First-principles data

- reduced-density amorphous InGaZnO$_{4}$ (ρ = 5.24 g cm⁻³), O atom (bonded to 3 In and 1 Zn; 3.88 Å from the defect) at interstitial H (charge +1; as a hydroxyl; nearest metals Ga at 2.4 Å, In at 2.6 Å, Zn at 3.2 Å, Zn at 3.4 Å and Ga at 3.8 Å): DFT (r2SCAN) (remark: such values missed their lab check; a learned potential made the glass; the structure isn't a minimum in HSE06) ¹⁷O quadrupolar coupling constant C_Q 3.59 MHz, electric-field-gradient (EFG) asymmetry η 0.55